Simulation summary

Calculations on hexagonal PuGaSn intermetallic in P6/mmm with LDA yield a magnetic moment per atom of 1.9 Bohr magnetons per atom. With r2SCAN, we obtain for tetragonal Mn2Rh5Cu intermetallic in I4/mmm (remark: not the ground state) a magnetic moment per atom of 0.1 Bohr magnetons per atom. With HSE12, we obtain for ThCr2Si2-type NpCo2Si2 (remark: not the ground state) a magnetic moment per atom of 0.7 Bohr magnetons per atom. Calculations on tetragonal gadolinium bismuth oxide Gd2BiO2 in I4/mmm (-1% (001) biaxial strain) with HSE06 yield a magnetic moment per atom of 2.8 Bohr magnetons per atom. With BLYP, we obtain for tetragonal TiFe3Cd2 intermetallic in P4/mmm (remark: doubtful) a magnetic moment per atom of 0.8 Bohr magnetons per atom. Calculations on tetragonal CoNi2Zn intermetallic in P4/mmm with r²SCAN+rVV10 (remark: doubtful: it relaxed to a cell whose proportions differ from the given one's by over 8%) yield a magnetic moment per atom of 0.7 Bohr magnetons per atom. Calculations on rhombohedral strontium chromium selenide SrCr4Se8 in R-3m (moments aligned ferromagnetically) with MN15-L yield a magnetic moment per atom of 0.8 Bohr magnetons per atom. With HSEsol, we obtain for tetragonal calcium lanthanum iron germanide CaLaFe4Ge4 in P4/mmm a magnetic moment per atom of 1.2 Bohr magnetons per atom. Calculations on rhombohedral strontium vanadium antimonide SrVSb2 in R-3m (keeping the SrZrSb2 lattice) with PBEsol yield a magnetic moment per atom of 0.4 Bohr magnetons per atom. Calculations on Cs2CrBr6 in Fm-3m with PBEsol yield a magnetic moment per atom of 0.2 Bohr magnetons per atom. Calculations on Ca2MnO3 in Immm (+3.6% uniaxial strain along [010], other dimensions held) with PBEsol yield a magnetic moment per atom of 0.0 Bohr magnetons per atom. Calculations on hexagonal uranium iridium boride UIr3B2 in P6/mmm (uniaxial [0001] strain of +0.5%) with r2SCAN yield a magnetic moment per atom of 0.3 Bohr magnetons per atom. Calculations on orthorhombic Ir5Co intermetallic in Amm2 (parallel magnetic moments) with LDA (VWN) yield a magnetic moment per atom of 0.2 Bohr magnetons per atom. Calculations on RbSmO2 in R-3m (+1.5% uniaxial strain along [0001], other dimensions held) with HSE06 yield a magnetic moment per atom of 1.2 Bohr magnetons per atom. With SCAN+rVV10, we obtain for hexagonal CrAl5 intermetallic in P-62m a magnetic moment per atom of 0.3 Bohr magnetons per atom. With r2SCAN, we obtain for tetragonal gadolinium scandium zinc nitride GdSc2ZnN in P4/mmm a magnetic moment per atom of 1.5 Bohr magnetons per atom. With PBEsol, we obtain for tetragonal URuGa5 intermetallic in P4/mmm ([110]–[001] shear strain: +1.2%) (remark: not the ground state) a magnetic moment per atom of 0.2 Bohr magnetons per atom. With rMS-RPBEl, we obtain for trigonal MnCo2Pd intermetallic in P3m1 a magnetic moment per atom of 1.9 Bohr magnetons per atom. With optB88-vdW, we obtain for monoclinic Fe2Ir intermetallic in C2/m a magnetic moment per atom of 1.5 Bohr magnetons per atom. With r²SCAN+rVV10, we obtain for VPtSe2Te2 in P-6m2 a magnetic moment per atom of 0.2 Bohr magnetons per atom. With HSE06, we obtain for Ba2FeNbO6 in P4/mmm (P4/mmm order with 67% unlike pairs) a magnetic moment per atom of 0.5 Bohr magnetons per atom. Calculations on orthorhombic FePd4Au intermetallic in Pmmm (parallel magnetic moments) with LDA yield a magnetic moment per atom of 0.7 Bohr magnetons per atom. With vdW-DF-cx, we obtain for tetragonal lanthanum nickel oxide LaNiO2 in P4/mmm (at 5 GPa) a magnetic moment per atom of 0.0 Bohr magnetons per atom. With LAK, we obtain for hexagonal tricobalt nitride (ferromagnetic (0001) sheets with alternating magnetization) a magnetic moment per atom of 0.0 Bohr magnetons per atom.